HISS predicts that the (010) surface plane of Ag1 Pd1 Sr2 (P21/m, monoclinic) (film 9.2 angstroms in thickness) (remark: doubtful: it includes the strain energy of another functional's geometry) has a specific surface energy of 0.59 J/m^2. PBEsol gives the (11-20) surface of NaFeO6I (P312) (7.5 Å film) a specific surface energy of 1.01 J/m^2. GAM gives the (010) surface of Cu2GeTe3 (Imm2) (6.3 Å film) (remark: doubtful: it includes the strain energy of another functional's geometry) a specific surface energy of 0.18 J/m^2. PBEsol gives the (110) surface of InBN2 (I-42d) (7.9 Å film) a specific surface energy of 1.34 J/m^2.